Simulation summary

an intermediate of the gas-phase ligand exchange Rh(acac)(cod) + BCl3 → Rh(cod)Cl + BCl2OC(CH3)(CHC(CH3)(O)), singlet, with both the old and the new bonds; acac: acetylacetonate, cod: 1,5-cyclooctadiene by ωB97X-D3(BJ) => r_Rh–O (bond cleaved in the reaction) 2.11 Å, rhodium-oxygen bond order from Mayer analysis for the bond that the reaction breaks 0.31, r_B–Cl (bond cleaved in the reaction) 1.92 Å, boron-chlorine bond order from Mayer analysis for the bond that the reaction breaks 0.88, Rh-Cl bond distance (bond that forms during the reaction) 2.54 Å, Rh-Cl MBO (bond formed on reaction) 0.44